PBE0-D3(BJ) run on gaseous [Ca(NMe2)2]2 finished: shortest Ca-N distance (centre to ligand) = 2.173 Å, longest Ca-N distance (centre to ligand) = 2.506 Å, intrinsic atomic orbital charge on the central Ca = 1.79 e, Bader charge on the central Ca = 1.55 e, distance between the two central atoms = 2.981 Å